DFT results

- TiPtSe2Te2 in No. 164, 1 GPa: DFT-PBEsol net moment 0.00 μB/atom
- L12 LaPd3 in Pm-3m: DFT-PBEsol bulk modulus 131 GPa
- Ge2Si in No. 139: WC density of states within about 0.2 eV of the Fermi level 0.431 states/eV per atom, mean Fermi velocity 11.92 10⁵ m/s
- ordered Sc0.5In0.5N in No. 123: revPBE (remark: doubtful) hole mass (harmonic mean over directions) 0.529 m_e
- GaAl3As4 in Pm: DFT-PBEsol energy relative to the Cm order with 42% unlike pairs -0.003 meV/atom
- Ba2Pd4PGe3 in P4mm: PET-OMat-S (machine-learned potential) energy of formation -0.66 eV/atom
- zinc-blende CdSe in F-43m: hybrid DFT (HSE06) calculated band gap 1.09 eV; vs experiment: band gap 1.7 eV (sphalerite, 300 K, direct)
- LuAlO3 in P63/mmc, -1.5% biaxial strain in the (10-10) plane: DFT-PBEsol energy relative to the unstrained cell 5.153 meV/atom, mean in-plane stress, positive in tension -4.674 GPa
- NaTlCl3 in No. 225: rSCAN calculated smallest direct gap 1.682 eV
- Sb2GaP2As in P3m1, on the lattice of In2GaP2As: DFT-PBE mean distance to the nearest neighbour 2.456 Å, mean distance from the Sb site to its 4 nearest neighbours 2.622 Å
- MnHgSSe in No. 160: PW91 (remark: not the ground state) density of states within about 0.2 eV of the Fermi level 0.028 states/eV per atom, spin polarisation near the Fermi level 53.04 %, largest spin moment on one atom 4.541 μB
- AgSnAs in P42/mmc: PET-OMAD-S (machine-learned potential) energy of formation 0.25 eV/atom